Calculated properties

1. Ti(CH3CH(CH3)OH)(CH3CH(CH3)O)(NH) adsorbed on N/Ti-terminated TiN(100): rev-vdW-DF2 (remark: some starts fell apart, so it may be short-lived) longest C-O bond length within the adsorbate 1.47 Å, Ti-N bond length within the adsorbate 1.88 Å
2. AlH2(acac)/Mo(110) adsorption system, acac: acetylacetonate: rev-vdW-DF2 (remark: some starts fell apart, so it may be short-lived) longest C-O bond length within the adsorbate 1.45 Å, longest Al-H bond length within the adsorbate 1.81 Å